Within r²SCAN+rVV10, AgGe3Te4 [Imm2] is found to have a L* (CIELAB colour) of 87, an a* of 0.00, a CIELAB yellow-blue coordinate b* of 2 and a CIELAB chroma C* of 2. Within r²SCAN+rVV10 shifted to the HSE06 gap, H2ClI [Cm] is found to have a direct optical absorption onset E_onset at 1 μm⁻¹ of 5.58 eV, a calculated absorption onset relative to the band gap of 0.65 eV, a direct optical absorption onset E_onset at 10 μm⁻¹ of 6.27 eV, an α_direct at λ = 589 nm of 0.00 per μm and an ideal solar cell efficiency for a 0.5 μm thick absorber with direct absorption only of 0.0 %. Within r²SCAN, PtIr2 [Immm] is found to have a minimum Ir–Ir interatomic distance of 2.71 Å and an Ir–Pt nearest-neighbor distance of 2.71 Å. Al8W3 [C2/m] was studied in r²SCAN, where its Drude plasma energy ħΩ_p equals 0.85 eV, its rms band velocity at the Fermi level equals 2.56 ×10⁵ m/s, its bulk resistivity × electron mean free path equals 211 ×10⁻¹⁶ Ω m², its smallest intraband plasma frequency equals 0.65 eV, its largest principal plasma frequency equals 1.03 eV and its best-axis ρλ equals 162 ×10⁻¹⁶ Ω m². Within r²SCAN, InVTiC [P-6m2] is found to have a mean imaginary part of the interband dielectric function from 800 to 2500 nm of 31. Within r²SCAN, GaY4Sb [C2/c] is found to have a saturation magnetization of 0.17 T and a P(E_F) of 22 %. Within r²SCAN+rVV10, HgHfSe2 [R3m] is found to have an E_above_hull of 52 meV atom⁻¹, a cohesive energy of 4.32 eV/atom, a ρ_calc of 8.22 g cm⁻³ and a formation energy with SOC of -1.086 eV/atom. SnCu5Sc12 [Immm] was studied in r²SCAN, where its Drude plasma energy ħΩ_p equals 1.29 eV, its rms band velocity at the Fermi level equals 1.51 ×10⁵ m/s, its bulk resistivity × electron mean free path equals 51.9 ×10⁻¹⁶ Ω m², its smallest intraband plasma frequency equals 1.03 eV, its largest principal plasma frequency equals 1.45 eV and its best-axis ρλ equals 43.3 ×10⁻¹⁶ Ω m². C3H3O3N2Br [P2_1/m] was studied in r²SCAN, where its r²SCAN bandgap excluding SOC equals 3.27 eV. FePt9In2 [P4/mmm] was studied in r²SCAN, where its elastic shear modulus equals 73.2 GPa, its tensile modulus equals 198 GPa, its Poisson's ratio σ equals 0.35, its ρ_calc equals 18 g cm⁻³, its bulk modulus (K) equals 227 GPa and its universal anisotropic index equals 0.40. La3InSe6 [Cmc21] was studied in r²SCAN+rVV10, where its dE_g/dP equals -25.2 meV/GPa, its calculated ∂E_g/∂(ln V) equals 1.30 eV, its calculated V(∂E_g^dir/∂V) equals 1.49 eV and its bulk modulus (K) equals 51.5 GPa. AlFe5Ti4 [P4/mmm] was studied in r²SCAN, where its mean imaginary part of the interband dielectric function from 800 to 2500 nm equals 17. CuMnInTe3 [Cm] was studied in HSE06, where its calculated E_g (direct) equals 1.56 eV and its calculated band gap including spin-orbit coupling equals 1.46 eV. Within r²SCAN+rVV10, Bi6AgIr [C2/m] is found to have an average net Bader charge per Ir atom of -0.84 e, an average net Bader charge per Ag atom of -0.22 e and an average net Bader charge per Bi atom of 0.18 e. Within r²SCAN, YbLa3O4Se3 [Amm2] is found to have a modulus of the Yb atomic spin moment with SO coupling of 0.69 μB. Within r²SCAN+rVV10, Y2SiI2 [P-3m1] is found to have an Y–Si nearest-neighbor distance of 2.88 Å and an Y–I nearest-neighbor distance of 3.15 Å. Within r²SCAN+rVV10, YbK3At6 [C2] is found to have a total magnetic moment per atom of 0.09 μ_B/atom. Within r²SCAN+rVV10, C6H16CoN10O8 [P-1] is found to have an elastic shear modulus of 14.6 GPa, a tensile modulus of 37.2 GPa, a Poisson's ratio σ of 0.27, a ρ_calc of 2.03 g cm⁻³, a bulk modulus (K) of 22.2 GPa and a universal anisotropic index of 1.8. CrAgTeO6 [Cc] was studied in r²SCAN shifted to the HSE06 gap, where its refractive index for 589 nm light polarised at an angle of 14° to the a-axis equals 4.13, its refractive index at 589 nm for light polarized along b equals 3.04 and its refractive index at 18° from [001] at a wavelength of 589 nm equals 4.98. K2BiMoO4(PO4) [Ibca] was studied in r²SCAN, where its E_above_hull equals 0.0 meV atom⁻¹, its cohesive energy equals 4.96 eV/atom, its ρ_calc equals 4.15 g cm⁻³ and its formation energy with SOC equals -2.165 eV/atom. La6CO3N2 [C2/m] was studied in r²SCAN, where its V/N equals 18.2 Å³ per atom. CsTl2U3S8 [Cm] was studied in r²SCAN+rVV10, where its electron effective mass for density of states calculations equals 5.1 m_0, its effective density of states in the conduction band at 300 K equals 2.9e+20 cm^-3, its energy difference from the first conduction band to the next with the same spin equals 0.00 eV, its absolute energy difference between the majority- and minority-spin conduction band edges equals 1.00 eV, its hole effective mass m_h* equals 8.2 m_0 and its density-of-states mass m_d* for holes equals 7.4 m_0. Within r²SCAN, Y2Si2O7 [Pnma] is found to have a b-axis electron effective mass of 0.46 m_0, an effective electron mass in the c direction of 0.51 m_0 and an electron effective mass along [100] of 0.51 m_0. VMnFeSi [F-43m] was studied in r²SCAN, where its ε_2 at 0.5 eV excluding the intraband (Drude) term equals 0.23, its ε_2 at 0.75 eV excluding the intraband (Drude) term equals 0.64, its ε_2 at 1 eV excluding the intraband (Drude) term equals 2.5, its ε_2 at 1.25 eV excluding the intraband (Drude) term equals 9.1, its ε_2 at 1.5 eV excluding the intraband (Drude) term equals 18 and its ε_2 at 2 eV excluding the intraband (Drude) term equals 46. Within r²SCAN+U shifted to the HSE06 gap, K2FeC2O6 [C2/m] is found to have a RI (λ = 589 nm, ⊥ ab plane) of 1.56, a real part of the refractive index for E ∥ a at 589 nm of 1.75 and a refractive index at 589 nm for light polarized along b of 1.75. Al2PdLi [Fm-3m] was studied in r²SCAN, where its PDOS(E_F) of palladium 4d orbitals per eV per atom of Pd equals 0.11 and its PDOS(E_F) of aluminum 3p orbitals per eV per atom of Al equals 0.30. Within r²SCAN, NpLiCsO3 [Cmcm] is found to have a saturation magnetization of 0.33 T. Within r²SCAN+rVV10, C15H10Br2O [P-1] is found to have a Br 4p electron count per atom (filled states) of 5.0 and a centre of gravity of the occupied Br 4p states with respect to the top of the valence band of -2.16 eV. Within r²SCAN+rVV10, RbNa(NH2)2 [Pnma] is found to have an E_above_hull of 0.0 meV atom⁻¹, a cohesive energy of 3.06 eV/atom and a ρ_calc of 2.46 g cm⁻³. Within r²SCAN, TiIrCuGa [F-43m] is found to have a real part of the dielectric constant at a wavelength of 633 nm of 5.0 and an ε_2 at 633 nm of 29. Y3NTe3 [P21/c] was studied in r²SCAN+rVV10, where its average Bader volume of Y equals 15.9 Å³, its average Bader volume of N equals 17.3 Å³ and its average Bader volume of Te equals 43.9 Å³. TlKRb2F6 [C2/m] was studied in r²SCAN, where its electron effective mass for density of states calculations equals 0.87 m_0, its effective density of states in the conduction band at 300 K equals 2e+19 cm^-3, its energy offset of the second conduction band from the first equals 3.89 eV, its hole effective mass m_h* equals 6.3 m_0, its density-of-states mass m_d* for holes equals 18 m_0 and its VB effective density of states at 300 K equals 2e+21 cm^-3.